According to HSE06, interstitial H near the interface of pseudomorphic Si on Si0.75Ge0.25(001) (6.8 Å into the Si from interface 1, bonded to 2 Si at charge +1, bonded to 1 Si at charge -1) (remark: one site in one model; a metastable level; this method missed its lab check; includes rebonding) has a trap energy E_T − E_v in Si0.75Ge0.25 band-edge reference, vertical transition -1 → 0 of 0.11 eV, an E_rel (q: -1 → 0, after the vertical transition) of 0.35 eV and a mass-weighted atomic displacement on charge capture or emission, ΔQ (0/-1) of 5.7 amu^½ Å.
According to HSE06, a Si vacancy near the interface of SiO2 on Si0.75Ge0.25(110) strained to Si (0.8 Å into the Si0.75Ge0.25 from interface 2, at a site bonded to 1 O + 3 Si) (remark: one site in one model; one charge is only metastable; includes a wider rearrangement of the stack; not converged with the cell's size; this method missed its lab check; includes rebonding) has a trap energy E_T − E_v in Si0.75Ge0.25 band-edge reference, vertical transition -2 → -1 of 0.51 eV, an E_rel (q: -2 → -1, after the vertical transition) of 0.98 eV and a mass-weighted atomic displacement on charge capture or emission, ΔQ (-1/-2) of 14.7 amu^½ Å.
At the HSE06 level, interstitial H near the interface of HfO2/SiO2 on Si0.75Ge0.25(001) strained to Si (1.3 Å into the amorphous SiO2 from interface 1, the upper (001) face of Si0.75Ge0.25 against SiO2, bonded to 1 Si at charge +1, bonded to 1 Si at charge -1) (remark: one site in one model; one charge is only metastable; its rebonding leaves an atom further out short of a bond; this method missed its lab check; includes rebonding) shows a trap energy E_T − E_v in Si0.75Ge0.25 band-edge reference, vertical transition 0 → -1 of 1.03 eV, an E_rel (q: 0 → -1, after the vertical transition) of 1.21 eV and a mass-weighted atomic displacement on charge capture or emission, ΔQ (0/-1) of 18.8 amu^½ Å.